Calculated properties

Compound & Symmetry & Method & Result \\
\hline
Zr₂Ta₃Ru & No. 194 & r2SCAN meta-GGA & C11 284 GPa; C12 115 GPa; C13 128 GPa; C33 300 GPa; C44 64.6 GPa \\
BaMn₂O(PO₄)₂ & No. 5 & r2SCAN+U & C46 10.9 GPa \\
BiPoBr & No. 156 & r2SCAN+rVV10 & C11 54.2 GPa; C12 16.1 GPa; C13 15.6 GPa; C33 31.4 GPa; C44 12.8 GPa; C14 -7.0 GPa \\
HfMoMn & No. 74 & r2SCAN meta-GGA & C44 54.6 GPa; C55 74.1 GPa; C66 66.9 GPa \\
Tb₃NTe₃ & No. 14 & r2SCAN+rVV10 & C46 -7.1 GPa \\
Hf₆Fe₁₆Si₇ & No. 225 & r2SCAN meta-GGA & C11 252 GPa; C12 113 GPa; C44 69.2 GPa \\
Nb₅Ru₆Pt & No. 71 & r2SCAN meta-GGA & C11 355 GPa; C12 222 GPa; C13 188 GPa; C22 344 GPa; C23 205 GPa; C33 366 GPa \\
V2O3F3 & P1 & r2SCAN+U & C24 23.9 GPa; C25 0.9 GPa; C26 -1.7 GPa; C34 -7.1 GPa; C35 1.5 GPa; C36 2.8 GPa \\
magnesium zirconate (MgZrO₃) & No. 62 & r2SCAN meta-GGA & C44 94.0 GPa; C55 90.7 GPa; C66 73.0 GPa \\
Zr₂CuAs & No. 11 & r2SCAN meta-GGA & C46 -14.6 GPa \\
orthorhombic arsenic(V) oxide & - & r2SCAN meta-GGA & C11 222 GPa; C12 77.5 GPa; C13 75.1 GPa; C22 89.5 GPa; C23 90.1 GPa; C33 150 GPa \\
YFe & R-3m & r2SCAN+rVV10 & C11 59.3 GPa; C12 16.0 GPa; C13 28.5 GPa; C33 57.6 GPa; C44 30.4 GPa; C14 2.8 GPa \\
Fe₄Ni₃ & No. 191 & r2SCAN meta-GGA & C11 372 GPa; C12 112 GPa; C13 81.1 GPa; C33 391 GPa; C44 70.8 GPa \\
Fe₈Pt & No. 139 & r2SCAN meta-GGA & C11 248 GPa; C12 158 GPa; C13 170 GPa; C33 230 GPa; C44 109 GPa; C66 115 GPa \\
AgMgCr₄Se₈ & No. 216 & r2SCAN meta-GGA & C11 89.5 GPa; C12 61.8 GPa; C44 19.3 GPa \\
alpha-SrCr₂O₄ & - & r2SCAN+U & C11 245 GPa; C12 60.6 GPa; C13 86.7 GPa; C22 270 GPa; C23 67.4 GPa; C33 267 GPa \\
ordered Hf₀.₅Ti₀.₅Ir & No. 123 & r2SCAN meta-GGA & C11 320 GPa; C12 191 GPa; C13 174 GPa; C33 364 GPa; C44 74.7 GPa; C66 113 GPa \\
Mo3Mn3B8 & Pmm2 & r2SCAN meta-GGA & C11 573 GPa; C12 140 GPa; C13 141 GPa; C22 457 GPa; C23 145 GPa; C33 524 GPa \\
PtRhTe₄ & No. 10 & r2SCAN+rVV10 & C44 46.0 GPa; C55 27.0 GPa; C66 27.2 GPa; C15 0.4 GPa; C25 10.1 GPa; C35 -8.7 GPa \\
PdCuAg & No. 63 & r2SCAN meta-GGA & C44 58.5 GPa; C55 48.5 GPa; C66 20.4 GPa \\
Sr₆MgPd & No. 38 & r2SCAN meta-GGA & C44 1.8 GPa; C55 5.1 GPa; C66 11.2 GPa \\
glycine sodium nitrate (Na(C₂H₅O₂N)(NO₃)) & No. 9 & r2SCAN meta-GGA & C44 9.2 GPa; C55 7.0 GPa; C66 8.3 GPa; C15 2.1 GPa; C25 -2.7 GPa; C35 -0.9 GPa \\
CaEu2SbO6 & P21/c & r2SCAN meta-GGA & C11 227 GPa; C12 109 GPa; C13 87.3 GPa; C22 232 GPa; C23 86.9 GPa; C33 221 GPa \\
YRu4Si2 & P42/mnm & r2SCAN meta-GGA & C11 264 GPa; C12 219 GPa; C13 159 GPa; C33 347 GPa; C44 99.8 GPa; C66 90.5 GPa \\
Ir2TiAl & P4/mmm & r2SCAN meta-GGA & C11 462 GPa; C12 108 GPa; C13 182 GPa; C33 359 GPa; C44 116 GPa; C66 103 GPa \\
CaAg₂RhF₈ & No. 10 & r2SCAN meta-GGA & C11 31.8 GPa; C12 39.1 GPa; C13 24.9 GPa; C22 120 GPa; C23 43.0 GPa; C33 80.9 GPa \\
Pr4V5Si4O22 & P-1 & r2SCAN+U & C11 271 GPa; C12 119 GPa; C13 93.4 GPa; C22 251 GPa; C23 118 GPa; C33 318 GPa \\
AgZn₄Ga₃ & No. 12 & r2SCAN meta-GGA & C11 149 GPa; C12 47.0 GPa; C13 64.1 GPa; C22 115 GPa; C23 50.1 GPa; C33 114 GPa \\
VRh6Zn5 & Cmmm & r2SCAN meta-GGA & C11 329 GPa; C12 125 GPa; C13 170 GPa; C22 327 GPa; C23 164 GPa; C33 279 GPa \\
tantalum tetratelluride (TaTe₄) & No. 130 & r2SCAN+rVV10 & C11 85.5 GPa; C12 29.2 GPa; C13 11.6 GPa; C33 110 GPa; C44 15.0 GPa; C66 38.3 GPa \\
Ho6MnBi2 & P-62m & r2SCAN+rVV10 & C11 110 GPa; C12 42.0 GPa; C13 40.6 GPa; C33 79.6 GPa; C44 46.5 GPa \\
MgAg₆Sb & No. 123 & r2SCAN meta-GGA & C11 131 GPa; C12 57.7 GPa; C13 75.2 GPa; C33 106 GPa; C44 35.9 GPa; C66 5.0 GPa \\